SevenNet-l3i5 (machine-learned potential) gives AgNi3Au3In3 in P3m1 an elastic constant C44 of 18.92 GPa, a Poisson's ratio (Hill average) of 0.416, a longitudinal speed of sound in a polycrystal of 3.313 km/s, a transverse speed of sound in a polycrystal of 1.259 km/s and an elastic Debye temperature of 161.2 K.